Simulation summary

- MgIn$_{2}$ (I4/mmm), uniaxial [110] strain of +4.5%: vdW-DF-cx density of states within about 0.2 eV of the Fermi level 0.433 states/eV per atom, mean Fermi velocity 11.38 10⁵ m/s, uniaxial stress, positive in tension 0.853 GPa
- Ge$_{7}$SiC$_{8}$ (R3m): r²SCAN+rVV10 lattice constant a 2.978 Å, lattice constant c 76.86 Å, density 5.338 g/cm³, mean distance to the nearest neighbour 1.913 Å, shortest distance from Ge to its first shell of neighbours 1.882 Å, longest distance from Ge to its first shell of neighbours 2.978 Å
- Mn$_{2}$RuAuSb$_{2}$ (P-4m2), uniaxial [110] strain of +1%: GGA-PBEsol density of states within about 0.2 eV of the Fermi level 0.507 states/eV per atom, spin polarisation near the Fermi level 55.43 %, largest spin moment on one atom 3.586 μB, energy relative to the unstrained cell 0.336 meV/atom, uniaxial stress, positive in tension 0.582 GPa
- K$_{2}$NbBr$_{2}$I$_{4}$ (I4/mmm): rVV10 density of states within about 0.2 eV of the Fermi level 0.936 states/eV per atom